| formula | case | functional | remark | result |
|---|---|---|---|---|
| acid dissociation [PtCl2(OH)2(H2O)2] ⇌ [PtCl2(OH)3(H2O)]⁻ + H⁺ in water | - | PBE0-D3(BJ)/SMD//B3LYP-D4 with no outer waters and a literature proton hydration energy | the same calculation in ωB97M-V/SMD missed its lab check; the method's mean absolute error on like measurements is 4.1 log units | acid ionization constant (pK_a) at 25 °C 4.1 |
| reaction [Pd(OH)2(H2O)4]²⁺ ⇌ [Pd(OH)3(H2O)3]⁺ + H⁺ in aqueous solution | - | LC-ωPBE-D3(BJ)/SMD//B3LYP-D4 with no outer waters and a literature proton hydration energy | the same calculation in ωB97M-V/SMD missed its lab check; the method's mean absolute error on like measurements is 4.1 log units | acid ionization constant (pK_a) at 25 °C -7.2 |
| aqueous equilibrium [CoCl4(H2O)2]⁻ ⇌ [CoCl4(OH)]²⁻ + H2O + H⁺ | - | ωB97M-V/SMD//B3LYP-D4 with no outer waters and a literature proton hydration energy | this method missed its lab check; the method's mean absolute error on like measurements is 4.1 log units; a closed shell was kept, though an open one is lower; a structure keeps a stray imaginary mode | acid ionization constant (pK_a) at 25 °C 5.2; Δ_rG° at 25 °C 29.7 kJ mol⁻¹ |
| the aqueous equilibrium [Sb(C3H2O4)(OH)(H2O)] + H2O ⇌ [Sb(C3H2O4)(OH)2(H2O)]⁻ + H⁺ | ligand, in any protonation state: malonate | ωB97M-V/SMD//B3LYP-D4 with no outer waters and a literature proton hydration energy | this method missed its lab check; the method's mean absolute error on like measurements is 4.1 log units | acid ionization constant (pK_a) at 25 °C 4.9; Δ_rG° at 25 °C 28.2 kJ mol⁻¹ |
| reaction [Mg(NH2OH)(H2O)5]²⁺ ⇌ [Mg(NH2OH)(OH)(H2O)4]⁺ + H⁺ in aqueous solution | ligand, in any protonation state: hydroxylamine | r2SCAN-D4/SMD//B3LYP-D4 with no outer waters and a literature proton hydration energy | the same calculation in ωB97M-V/SMD missed its lab check; the method's mean absolute error on like measurements is 4.0 log units | acid ionization constant (pK_a) at 25 °C 7.9 |
| the aqueous equilibrium [TaO(C2H4NO2)(OH)2(H2O)] ⇌ [TaO(C2H4NO2)(OH)3]⁻ + H⁺ | ligand, in any protonation state: glycinate | ωB97M-V/SMD//B3LYP-D4 with 12 explicit outer waters plus a DLPNO-CCSD(T) correction found without them | the same calculation in ωB97M-V/SMD missed its lab check; the method's mean absolute error on like measurements is 1.9 log units | acid ionization constant (pK_a) at 25 °C 8.1 |
| acid dissociation [As(OH)3] ⇌ [AsO(OH)2]⁻ + H⁺ in water | - | LC-ωPBE-D3(BJ)/SMD//B3LYP-D4 with no outer waters and a literature proton hydration energy | the same calculation in ωB97M-V/SMD missed its lab check; the method's mean absolute error on like measurements is 4.1 log units | acid ionization constant (pK_a) at 25 °C 15.6 |
| the aqueous equilibrium [Co(C2H6O7P2)(H2O)4] ⇌ [Co(C2H5O7P2)(H2O)4]⁻ + H⁺ | ligand, in any protonation state: 1-hydroxyethane-1,1-diphosphonate | r2SCAN-D4/SMD//B3LYP-D4 with 12 explicit outer waters | the same calculation in ωB97M-V/SMD missed its lab check; the method's mean absolute error on like measurements is 2.6 log units | acid ionization constant (pK_a) at 25 °C 2.8 |
| the aqueous equilibrium [Ta(OH)3(H2O)3]²⁺ ⇌ [Ta(OH)4(H2O)2]⁺ + H⁺ | - | r2SCAN-D4/SMD//B3LYP-D4 with no outer waters and a literature proton hydration energy | the same calculation in ωB97M-V/SMD missed its lab check; the method's mean absolute error on like measurements is 4.0 log units | acid ionization constant (pK_a) at 25 °C -8.5 |
| aqueous equilibrium [CoF5(H2O)]²⁻ ⇌ [CoF5(OH)]³⁻ + H⁺ | - | ωB97M-V/SMD//B3LYP-D4 with no outer waters and a literature proton hydration energy | this method missed its lab check; the method's mean absolute error on like measurements is 4.1 log units; a species may have a lower form | acid ionization constant (pK_a) at 25 °C 14.1; Δ_rG° at 25 °C 80.4 kJ mol⁻¹ |
| reaction [Pt(OH)5(H2O)]⁻(aq) ⇌ [Pt(OH)6]²⁻(aq) + H⁺(aq) | - | ωB97M-V/SMD//B3LYP-D4 with 12 explicit outer waters plus a DLPNO-CCSD(T) correction found without them | the same calculation in ωB97M-V/SMD missed its lab check; the method's mean absolute error on like measurements is 1.9 log units | acid ionization constant (pK_a) at 25 °C 7.6 |
| acid dissociation [CeF3(H2O)3] ⇌ [CeF3(OH)(H2O)2]⁻ + H⁺ in water | - | r2SCAN-D4/SMD//B3LYP-D4 with 12 explicit outer waters | the same calculation in ωB97M-V/SMD missed its lab check; the method's mean absolute error on like measurements is 2.6 log units; Ce's f orbital was held fixed, which can move it by several kJ/mol | acid ionization constant (pK_a) at 25 °C 11.1 |
| solution equilibrium C2HF3O2 ⇄ C2F3O2⁻ + H⁺ (solvent: water) | ligand, in any protonation state: trifluoroacetate | r2SCAN-D4/SMD//B3LYP-D4 with 12 explicit outer waters | the method's mean absolute error on like measurements is 2.0 log units; a species often fell apart among outer waters | acid ionization constant (pK_a) at 25 °C -1.1 |
| H⁺ release from aqueous [CaCl(H2O)6]⁺ with elimination of H2O to form dissolved [CaCl(OH)(H2O)4] | - | PBE0-D3(BJ)/SMD//B3LYP-D4 with 12 explicit outer waters | the same calculation in ωB97M-V/SMD missed its lab check; the method's mean absolute error on like measurements is 2.2 log units; a species may have a lower form | acid ionization constant (pK_a) at 25 °C 9.6 |
| the aqueous equilibrium [Hf(OH)3(H2O)4]⁺ ⇌ [Hf(OH)4(H2O)2] + H2O + H⁺ | - | LC-ωPBE-D3(BJ)/SMD//B3LYP-D4 with no outer waters and a literature proton hydration energy | the same calculation in ωB97M-V/SMD missed its lab check; the method's mean absolute error on like measurements is 4.1 log units | acid ionization constant (pK_a) at 25 °C 1.4 |
| reaction [WO2(C6H6O7)(OH)]⁻(aq) ⇌ [WO2(C6H5O7)(OH)]²⁻(aq) + H⁺(aq) | ligand, in any protonation state: citrate | ωB97M-V/SMD//B3LYP-D4 with 12 explicit outer waters | this method missed its lab check; the method's mean absolute error on like measurements is 1.6 log units | acid ionization constant (pK_a) at 25 °C 3.4; Δ_rG° at 25 °C 19.6 kJ mol⁻¹ |
| the aqueous equilibrium [Hf(OH)2(H2O)6]²⁺ ⇌ [Hf(OH)3(H2O)4]⁺ + H2O + H⁺ | - | PBE0-D3(BJ)/SMD//B3LYP-D4 with no outer waters and a literature proton hydration energy | the same calculation in ωB97M-V/SMD missed its lab check; the method's mean absolute error on like measurements is 4.1 log units | acid ionization constant (pK_a) at 25 °C -0.4 |
| the aqueous equilibrium [Ce(H2PO4)(H2O)8]³⁺ ⇌ [Ce(H2PO4)(OH)(H2O)6]²⁺ + H2O + H⁺ | ligand, in any protonation state: phosphate | LC-ωPBE-D3(BJ)/SMD//B3LYP-D4 with no outer waters and a literature proton hydration energy | the same calculation in ωB97M-V/SMD missed its lab check; the method's mean absolute error on like measurements is 4.1 log units | acid ionization constant (pK_a) at 25 °C -7.6 |
| the aqueous equilibrium [Ru(C3H4N2)(H2O)5]²⁺ ⇌ [Ru(C3H4N2)(OH)(H2O)4]⁺ + H⁺ | ligand, in any protonation state: imidazole | ωB97M-V/SMD//B3LYP-D4 with 12 explicit outer waters plus a DLPNO-CCSD(T) correction found without them | the same calculation in ωB97M-V/SMD missed its lab check; the method's mean absolute error on like measurements is 1.9 log units | acid ionization constant (pK_a) at 25 °C 8.1 |
| [GeF3(OH)(H2O)2] = [GeF3(OH)2]⁻ + H2O + H⁺ in water | - | ωB97M-V/SMD//B3LYP-D4 with 12 explicit outer waters | this method missed its lab check; the method's mean absolute error on like measurements is 1.6 log units | acid ionization constant (pK_a) at 25 °C 4.4; Δ_rG° at 25 °C 25.0 kJ mol⁻¹ |
| the aqueous equilibrium [Mo(OH)4(H2O)2] ⇌ [Mo(OH)5(H2O)]⁻ + H⁺ | - | r2SCAN-D4/SMD//B3LYP-D4 with no outer waters and a literature proton hydration energy | the same calculation in ωB97M-V/SMD missed its lab check; the method's mean absolute error on like measurements is 4.0 log units | acid ionization constant (pK_a) at 25 °C 9.6 |
| the aqueous equilibrium [TaCl2(OH)3(H2O)] ⇌ [TaCl2(OH)4]⁻ + H⁺ | - | DLPNO-CCSD(T)/CBS//B3LYP-D4 plus ωB97M-V/SMD solvation with no outer waters and a literature proton hydration energy | the same calculation in ωB97M-V/SMD missed its lab check; the method's mean absolute error on like measurements is 4.4 log units | acid ionization constant (pK_a) at 25 °C 1.3 |
| the aqueous equilibrium [CrCl4(H2O)2]⁻ ⇌ [CrCl4(OH)(H2O)]²⁻ + H⁺ | - | r2SCAN-D4/SMD//B3LYP-D4 with no outer waters and a literature proton hydration energy | the same calculation in ωB97M-V/SMD missed its lab check; the method's mean absolute error on like measurements is 4.0 log units | acid ionization constant (pK_a) at 25 °C 9.9 |
| formation of [Ce(C2H3O2)(OH)(H2O)5]⁺(aq) from [Ce(C2H3O2)(H2O)7]²⁺(aq) with release of H⁺ and H2O into solution | ligand, in any protonation state: acetate | PBE0-D3(BJ)/SMD//B3LYP-D4 with no outer waters and a literature proton hydration energy | the same calculation in ωB97M-V/SMD missed its lab check; the method's mean absolute error on like measurements is 4.1 log units | acid ionization constant (pK_a) at 25 °C 9.5 |
| reaction [VOF4(H2O)]⁻(aq) ⇌ [VOF4(OH)]²⁻(aq) + H⁺(aq) | - | PBE0-D3(BJ)/SMD//B3LYP-D4 with no outer waters and a literature proton hydration energy | the same calculation in ωB97M-V/SMD missed its lab check; the method's mean absolute error on like measurements is 4.1 log units | acid ionization constant (pK_a) at 25 °C 14.9 |
| reaction [In(OH)(H2O)5]²⁺ ⇌ [In(OH)2(H2O)4]⁺ + H⁺ in aqueous solution | - | ωB97M-V/C-PCM//B3LYP-D4 with no outer waters and a literature proton hydration energy | the same calculation in ωB97M-V/SMD missed its lab check | acid ionization constant (pK_a) at 25 °C -4.1 |
| the aqueous equilibrium [WO2F2(OH)(H2O)]⁻ ⇌ [WO2F2(OH)2]²⁻ + H⁺ | - | ωB97M-V/SMD//B3LYP-D4 with no outer waters and a literature proton hydration energy | this method missed its lab check; the method's mean absolute error on like measurements is 4.1 log units | acid ionization constant (pK_a) at 25 °C 8.7; Δ_rG° at 25 °C 49.9 kJ mol⁻¹ |
| acid dissociation [SnF2(H2O)] ⇌ [SnF2(OH)]⁻ + H⁺ in water | - | ωB97M-V/C-PCM//B3LYP-D4 with no outer waters and a literature proton hydration energy | the same calculation in ωB97M-V/SMD missed its lab check | acid ionization constant (pK_a) at 25 °C 2.5 |
| acid dissociation [Cu(C3H3O4)(H2O)2] ⇌ [Cu(C3H2O4)(H2O)2]⁻ + H⁺ in water | ligand, in any protonation state: malonate | ωB97M-V/SMD//B3LYP-D4 with 12 explicit outer waters | this method missed its lab check; the method's mean absolute error on like measurements is 1.6 log units | acid ionization constant (pK_a) at 25 °C 1.9; Δ_rG° at 25 °C 11.0 kJ mol⁻¹ |
| the aqueous equilibrium [Sc(OH)3(H2O)3] ⇌ [Sc(OH)4(H2O)2]⁻ + H⁺ | - | LC-ωPBE-D3(BJ)/SMD//B3LYP-D4 with no outer waters and a literature proton hydration energy | the same calculation in ωB97M-V/SMD missed its lab check; the method's mean absolute error on like measurements is 4.1 log units | acid ionization constant (pK_a) at 25 °C 15.5 |
| reaction [Co(C3H4N2)(H2O)5]²⁺ ⇌ [Co(C3H4N2)(OH)(H2O)4]⁺ + H⁺ in aqueous solution | ligand, in any protonation state: pyrazole | ωB97M-V/C-PCM//B3LYP-D4 with no outer waters and a literature proton hydration energy | the same calculation in ωB97M-V/SMD missed its lab check | acid ionization constant (pK_a) at 25 °C 6.1 |
| the aqueous equilibrium [Ge(HPO4)(OH)3]⁻ + H2O ⇌ [Ge(HPO4)(OH)4]²⁻ + H⁺ | ligand, in any protonation state: phosphate | DLPNO-CCSD(T)/CBS//B3LYP-D4 plus ωB97M-V/SMD solvation with no outer waters and a literature proton hydration energy | the same calculation in ωB97M-V/SMD missed its lab check; the method's mean absolute error on like measurements is 4.4 log units | acid ionization constant (pK_a) at 25 °C 11.2 |